DFT results

When AuSnF6(212) surface (No. 2) (terminated by F over 2 F, from the bulk band edges) is calculated with HSE06, the ionization potential is 9.57 eV.